1. Rh4Nb4As3P (Pm, #6): r2SCAN+rVV10 density of states within about 0.4 eV of the Fermi level 0.593 states/eV per atom
2. Ga2AuAgTe8 (P-1, #2): DFT-r2SCAN density of states within about 0.4 eV of the Fermi level 0.478 states/eV per atom
3. Ru2MnMg (R-3m, #166), +1.5% (0001) biaxial strain: DFT-PBEsol density of states within about 0.4 eV of the Fermi level 1.116 states/eV per atom, largest spin moment on one atom 2.430 μB, energy relative to the unstrained cell 6.792 meV/atom, mean in-plane stress, positive in tension 5.382 GPa
4. MoLiPO (Pmma, #51), at the lattice parameters of LiMnPO: DFT-PBEsol density of states within about 0.4 eV of the Fermi level 0.584 states/eV per atom
5. Al5Ni2PtCo2 (I4mm, #107): mBEEF density of states within about 0.4 eV of the Fermi level 0.305 states/eV per atom, spin polarisation near the Fermi level 5.75 %, largest spin moment on one atom 1.113 μB
6. HfMoZr4N6 (Pm), +2.4% uniaxial strain along [001], other dimensions held: DFT-HSE06 density of states within about 0.4 eV of the Fermi level 0.252 states/eV per atom
7. Zn8Ag2AuCu3 (Pm, #6), at a pressure of 2.5 GPa: DFT (LDA) (remark: doubtful: the cell's symmetry or starting geometry may have kept it from a lower structure) density of states within about 0.4 eV of the Fermi level 0.226 states/eV per atom
8. Fe3As2O8 (P-1), +1% biaxial strain in the (001) plane: DFT-PBEsol density of states within about 0.4 eV of the Fermi level 0.527 states/eV per atom, spin polarisation near the Fermi level -98.28 %, largest spin moment on one atom 3.437 μB, energy relative to the unstrained cell 1.221 meV/atom, mean in-plane stress, positive in tension 1.568 GPa
9. AlCo2Mo (Fm-3m, #225), AFM ↑↓↑↓: MS0 (remark: doubtful) density of states within about 0.4 eV of the Fermi level 0.499 states/eV per atom
10. Y2Co6Al3B (P-6m2), -3% uniaxial strain along [0001]: DFT-HSE06 density of states within about 0.4 eV of the Fermi level 0.294 states/eV per atom, largest spin moment on one atom 1.758 μB
11. Al12Rh3Ir (Imm2, #44): DFT-PBEsol density of states within about 0.4 eV of the Fermi level 0.225 states/eV per atom
12. Ti6Fe5Al (Immm), at 12 GPa: DFT (LDA) density of states within about 0.4 eV of the Fermi level 0.830 states/eV per atom
13. Mg6Ba2Si2Ge (Cm, #8): DFT (LDA) density of states within about 0.4 eV of the Fermi level 0.387 states/eV per atom
14. Ta2HfC (Cmcm, #63): DFT-r2SCAN density of states within about 0.4 eV of the Fermi level 0.442 states/eV per atom, energy relative to the Cmmm order with 67% unlike pairs 139.6 meV/atom
15. PbCu4SiS4Se2 (Cm, #8): DFT-PBEsol density of states within about 0.4 eV of the Fermi level 0.326 states/eV per atom
16. RuIrMnTi (P42/mmc, #131): DFT-HSE06 density of states within about 0.4 eV of the Fermi level 0.362 states/eV per atom, spin polarisation near the Fermi level 74.49 %, largest spin moment on one atom 4.072 μB
17. BiSn4In4Sb3 (Cm, #8): DFT-HSE06 density of states within about 0.4 eV of the Fermi level 0.344 states/eV per atom
18. CuRu2Ti3 (P4/mmm, #123): WC density of states within about 0.4 eV of the Fermi level 0.695 states/eV per atom
19. CaMg5InGa (C2/c), on the lattice of CaMg5AlGa: DFT (LDA) density of states within about 0.4 eV of the Fermi level 0.349 states/eV per atom
20. Sn3Pd2Ag6Sb (Pmm2, #25): DFT-PBEsol density of states within about 0.4 eV of the Fermi level 0.441 states/eV per atom
21. BiGa2MnO8 (Cmmm, #65): DFT-PBEsol density of states within about 0.4 eV of the Fermi level 0.274 states/eV per atom, spin polarisation near the Fermi level 63.87 %, shear modulus (Hill average) 81.81 GPa, Young's modulus (Hill average) 214.5 GPa, largest spin moment on one atom 1.895 μB, Poisson's ratio (Hill average) 0.311
22. Cu2SnIn (P-3m1, #164), P-3m1-ordered, unlike-pair fraction 50%: DFT-PBEsol density of states within about 0.4 eV of the Fermi level 0.339 states/eV per atom
23. VAlO3 (C2/m, #12), 120° spiral magnetic order: DFT (LDA) density of states within about 0.4 eV of the Fermi level 0.549 states/eV per atom, largest spin moment on one atom 1.156 μB, energy relative to the parallel start 45.22 meV per V atom
24. Zn13Ni (C2/m, #12): SCAN density of states within about 0.4 eV of the Fermi level 0.214 states/eV per atom